Simulation summary

When the monoclinic Te2O5(100)/orthorhombic Ca2Ge(001) interface is calculated with r2SCAN+rVV10, the work of separation W_sep is 3.29 J m-2, the minimum distance across the interface d_min is 1.91 Å and the interfacial dipole is 3.81 eV.
We ran r2SCAN+rVV10 on the hexagonal InN(11-20)/tetragonal Bi2O2Se(101) interface and found that its work of separation W_sep is 1.02 J m-2, its minimum distance across the interface d_min is 2.15 Å and its interfacial dipole is 0.838 eV.